Calculated properties

amorphous phase of In-Ga-Zn-O with 5:1:3 cation stoichiometry, O atom (of a hydroxyl; neighbours Zn at 1.98 Å (which has 4 O), In at 2.23 Å (6 O); H at 0.980 Å; 0.98 Å from the defect) at interstitial H (charge -1; as a hydroxyl; nearest metals Zn at 2.4 Å, Zn at 2.5 Å, In at 2.7 Å, In at 3.0 Å and Zn at 3.1 Å)
functional: LAK ΔSCF on r²SCAN geometries
remark: a learned potential made the glass; it may ionize in a larger cell; metals trap two of the electrons, and in HSE06 such forms are almost never as stable as charge +1; without the cell's charged background, about 0.2 eV higher per unit of positive charge
O 1s core-level shift (CLS) from the mean O binding energy in the pristine film: 0.64 eV

N on Si's site near the interface of pseudomorphic Si0.75Ge0.25 on Si(001), 2.4 Å into the Si0.75Ge0.25 from interface 1, at a site bonded to 4 Si
functional: TASK
remark: one site in one model; the same calculation in HSE06 missed its lab check
effective correlation energy U_eff at charge state 0: 0.62 eV

MoCl5 on amorphous Al2O3 (7.2 F per nm²), coverage 0.90 per nm², reacted: split into MoCl4 (on Al and O) and Cl (on Al), 1 Mo-Cl bond opened
functional: rev-vdW-DF2//r²SCAN+rVV10
remark: not checked against measurements; one small patch, and a learned potential made the glass; the surface is metastable, as it has a lower form; other products may be lower
E_ads for reactive adsorption from the gas phase (negative if exothermic): -1.51 eV

monoclinic HfO2(-111) hydroxylated to 2.3 bridged and 2.3 terminal OH groups/nm², O atom (in C5O5W; bonded to C; O-C 1.15 Å) of the adsorbed product of the step W(CO)6 → W(CO)5* + CO, 0.76 nm⁻² coverage
functional: r²SCAN ΔSCF on r²SCAN+rVV10 geometries
remark: its lab check passed, but had no case like this; the product may have lower forms
O 1s core-level binding energy (CLBE, from the surface's pre-adsorption vacuum level, aligned to one measured peak): 537.63 eV
binding energy offset of the oxygen 1s photoemission peak from the substrate's own peak: 2.43 eV
initial-state O 1s chemical shift referenced to the substrate signal: 1.81 eV
O 1s core-level shift from the substrate line (final-state part only): 0.62 eV

bare Si0.5Ge0.5(100) in the p(2×2) buckled-dimer reconstruction, Cl atom (bonded to Al, and to Si of the surface) of intact adsorbed AlCl3, 0.82 nm⁻² coverage
functional: r²SCAN+rVV10
remark: one random arrangement of the alloy
bonded Cl–Al distance: 2.36 angstrom
Cl–Si bond length to the surface: 2.27 angstrom
height h above the top non-H atom of the adsorbate-free slab: 1.4 angstrom

ordered Hf0.5Zr0.5O2 in No. 7, rhodium-for-hafnium substitution (Rh_Hf), polar orthorhombic phase, Hf and Zr in alternate (001) planes, charge -2, spin 1/2, about C1 symmetry, nucleus: O with 2 Zr at 1.96 to 2.05 Å and 1 Rh at 2.26 Å, 2.26 Å from the atom with the most spin
functional: PBEsol on HSE06 geometries
¹⁷O isotropic hyperfine coupling constant: -62.2 MHz
axial component of the ¹⁷O hyperfine tensor, (A∥ − A_iso)/2: -15.9 MHz
¹⁷O nuclear quadrupole coupling e²Qq/h: -2.16 MHz
atomic spin population (Voronoi partitioning): 0.105 electrons

single Ta adatom on the W(100) surface
functional: RPBE
remark: the same calculation in r2SCAN+rVV10 missed its lab check on metal adatoms
adatom binding energy relative to the free atom (negative = bound): -7.546 eV

amorphous In-Ga-Zn oxide (In:Ga:Zn = 2:1:3), O atom (bonded to 1 In, 1 Ga and 1 Zn; 3.99 Å from the defect) at interstitial H (charge -1; as H on metal; nearest metals Zn at 1.7 Å, In at 1.9 Å, Zn at 2.9 Å, Zn at 3.4 Å and Ga at 3.5 Å)
functional: HSE06 on r²SCAN geometries
remark: such values missed their lab check; a learned potential made the glass; usually not the lowest form at this charge; includes a lasting rearrangement of the glass
¹⁷O quadrupole coupling constant (C_Q): 4.79 MHz

bixbyite In2O3, iridium-for-indium substitution (Ir_In), In site, CN = 6 (O), d_avg = 2.18 Å, M = 1 μB (q = +1), 0 μB (q = 0)
functional: HISS
remark: such values missed their lab check
photon energy of vertical emission on electron capture at charge +1, if radiative: 0.17 eV
Franck-Condon photoionization energy for electron release from charge 0: 1.79 eV

gaseous SiF2(OEt), name: ethoxodifluorosilicon
functional: G0W0@ωB97X-D3(BJ)//ωB97X-D3(BJ)
remark: not checked against measurements
binding energy of occupied level 1, counted from the highest, with levels of like energy grouped: 9.6 eV
binding energy of occupied level 2, counted from the highest, with levels of like energy grouped: 12.0 eV
binding energy of occupied level 3, counted from the highest, with levels of like energy grouped: 12.4 eV
binding energy of occupied level 4, counted from the highest, with levels of like energy grouped: 12.7 eV
binding energy of occupied level 5, counted from the highest, with levels of like energy grouped: 14.0 eV
binding energy of occupied level 6, counted from the highest, with levels of like energy grouped: 14.3 eV

Tm-substituted polar orthorhombic HfO2 with Tm on 6.25% of cation sites and 1.56% of the O sites vacant to compensate it, stress-free, single Hf30Tm2O63 special quasirandom structure, lowest-barrier path found without constraints for polarization reversal in 32 formula units
functional: r2SCAN
remark: not checked against measurements
polarization reversal barrier: 56.8 meV per formula unit

hexagonal La2O3 in No. 164, pair made of an yttrium-for-lanthanum substitution and an yttrium-for-lanthanum substitution (Y_La–Y_La), charge -1, spin 1/2, about C1 symmetry, nucleus: La with 7 O at 2.36 to 2.89 Å, 3.73 Å from the atom with the most spin
functional: DD-PBE0 on HSE06 geometries
remark: the defect's images may have set the spin's place; the isotropic part lacks core polarization
isotropic HFCC for lanthanum-139: -15.4 MHz
anisotropic ¹³⁹La hyperfine coupling constant b (A∥ = a + 2b): 3.33 MHz